DFT results

Sr2NbO4 (No. 139) (at 5 GPa) was studied in HSE06 hybrid DFT (remark: without LO-TO splitting), where its highest zone-center phonon equals 659 cm⁻¹.
Li2BaGeO4 (No. 121) was studied in rigid-ion Morse (force field) (remark: without LO-TO splitting), where its highest zone-center phonon equals 817 cm⁻¹.
In3BN2P2 (No. 156) was studied in HSE06 hybrid DFT (remark: without LO-TO splitting), where its highest zone-center phonon equals 941 cm⁻¹.
MgAl3 (No. 139) (on the lattice of VAl3) was studied in GGA-PBEsol (remark: without LO-TO splitting), where its highest zone-center phonon equals 409 cm⁻¹.
Hf6PtAl2 (No. 189) (at 6 GPa) was studied in PET-MAD-S 1.6 (machine-learned potential) (remark: without LO-TO splitting), where its highest zone-center phonon equals 333 cm⁻¹.
TaAu6Al (No. 123) (on the lattice of TaPt6Al) was studied in PET-OMat-S (machine-learned potential) (remark: without LO-TO splitting), where its highest zone-center phonon equals 248 cm⁻¹.
YNiGe (No. 129) was studied in GGA-PBEsol (remark: without LO-TO splitting), where its highest zone-center phonon equals 230 cm⁻¹.
Within optB88-vdW, stannite Ag2CdSnSe4 (+4.5% biaxial strain in the (110) plane) (remark: without LO-TO splitting) is found to have a highest zone-center phonon of 197 cm⁻¹.
Cd3HgS2Te2 (No. 156) (+1% uniaxial strain along [0001]) was studied in MACE-MPA-0 (machine-learned potential) (remark: without LO-TO splitting), where its highest zone-center phonon equals 243 cm⁻¹.
ScHfCu2 (I4/mmm) was studied in PET-OMat-S (machine-learned potential) (remark: without LO-TO splitting), where its highest zone-center phonon equals 219 cm⁻¹.
SOCl2 (No. 11) was studied in MACE-MPA-0+D3(BJ) (machine-learned potential) (remark: doubtful: it relaxed to a cell whose proportions differ from the given one's by over 8%; without LO-TO splitting), where its highest zone-center phonon equals 1160 cm⁻¹.
Mg5ZnS2Te4 (No. 156) (+2.4% biaxial strain in the (0001) plane, other dimensions held) was studied in HSE06 hybrid DFT (remark: without LO-TO splitting), where its highest zone-center phonon equals 361 cm⁻¹.